Calculated properties

Crystal & Case & Method & Remark & ΔE‡ relative to the molecule's lowest minimum beside the bond [eV] \\
\hline
normal-density SiO₂ continuous random network generated by bond switching & reaction Si-O + HCl → Si-Cl + H-O of one molecule with one Si-O bond, at the bond with the lowest transition state found & r2SCAN+rVV10 & barely checked against measurements; the glass is a bond-switching model; probably about 0.2 eV too low, to judge by coupled cluster on molecules; the attacked bond doesn't fully break & 0.60 \\